{"compound": "an O vacancy with added 2 H near the interface of amorphous Al2O3 on monolayer MoS2", "system": "1.5 Å into the amorphous Al2O3 from interface 1", "method": "HSE06+D3(BJ)", "remark": "one site in one model; the defect moves or rebonds away from this site; not checked against measurements", "energy required to remove 2 H as free atoms, with the charge staying at 0 [eV]": 5.96}
{"compound": "(V_O + 2H) defect near the interface of orthorhombic Hf0.5Zr0.5O2(100) on an amorphous SiO2 layer", "system": "0.6 Å into the amorphous SiO2 from interface 1", "method": "HISS", "remark": "one site in one model; includes a wider rearrangement of the stack; not checked against measurements", "energy required to remove 2 H as free atoms, with the charge staying at +2 [eV]": 4.43}
{"compound": "complex of one oxygen vacancy and 2 hydrogen atoms near the interface of Si4O5N2 on Si(001)", "system": "1.5 Å into the amorphous Si4O5N2 from interface 1", "method": "HSE", "remark": "one site in one model; not checked against measurements", "energy required to remove 2 H as free atoms, with the charge staying at 0 [eV]": 4.66, "binding energy relative to 2 atomic H (positive if bound), EF = 0 at the Si VBM [eV]": 4.66, "energy to remove 2 H atoms to the free-atom limit, Fermi level at the Si midgap [eV]": 4.66, "E_bind (positive = bound) referenced to 2 H atoms in vacuum, EF = EC of Si [eV]": 4.66}
{"compound": "a Ga vacancy with added 2 H near the interface of Al2O3 on GaN(0001)", "system": "0.8 Å into the GaN from interface 1, the Ga face, (0001), of GaN against Al2O3", "method": "HSE", "remark": "one site in one model; the defect moves or rebonds away from this site; includes a wider rearrangement of the stack; a broken-symmetry spin state; not checked against measurements", "energy required to remove 2 H as free atoms, with the charge staying at +1 [eV]": 8.00}
{"compound": "an N vacancy with added 2 H near the interface of Si3N4 on the polar faces of GaN", "system": "5.1 Å into the amorphous Si3N4 from interface 1, the Ga face, (0001), of GaN against Si3N4", "method": "r²SCAN", "remark": "one site in one model; includes a wider rearrangement of the stack; the passivant doesn't stay bonded at the defect; not checked against measurements", "energy required to remove 2 H as free atoms, with the charge staying at +1 [eV]": 5.27, "binding energy of 2 H atoms with respect to free atoms, positive for bound, Fermi level at the middle of the GaN band gap [eV]": 5.51, "Eb(2 H), free-atom reference, positive if bound, EF at EC(GaN) [eV]": 4.79}
{"compound": "O vacancy with added 2 H near the interface of SiO2 on the polar faces of 4H-SiC", "system": "2.6 Å into the amorphous SiO2 from interface 1, the Si face, (0001), of 4H-SiC against SiO2", "method": "HSE", "remark": "one site in one model; the carrier is trapped on other atoms nearby; includes a wider rearrangement of the stack; its rebonding leaves an atom further out short of a bond; not checked against measurements", "energy required to remove 2 H as free atoms, with the charge staying at +1 [eV]": 5.64}
{"compound": "a Si vacancy with added 2 H near the interface of pseudomorphic Si0.75Ge0.25 on Si(001)", "system": "3.4 Å into the Si0.75Ge0.25 from interface 1", "method": "HISS", "remark": "one site in one model; a nearby site is lower; a lower state of another sort isn't counted; not checked against measurements", "energy required to remove 2 H as free atoms, with the charge staying at 0 [eV]": 6.41, "energy required to remove 2 H as free atoms, with the charge staying at -1 [eV]": 6.31, "binding energy of 2 H atoms with respect to free atoms, positive for bound, Fermi level at the middle of the Si0.75Ge0.25 band gap [eV]": 6.41}
{"compound": "O vacancy with 2 added H atoms near the amorphous Al2O3/amorphous SiO2 interface", "system": "0.5 Å into the amorphous SiO2 from interface 1", "method": "r²SCAN", "remark": "one site in one model; a lower state of another sort isn't counted; the passivant doesn't stay bonded at the defect; includes a wider rearrangement of the stack; an unsure charge correction; not checked against measurements", "−ΔE for the capture of 2 free H atoms, EF at the VBM of a-Al2O3 [eV]": 8.20}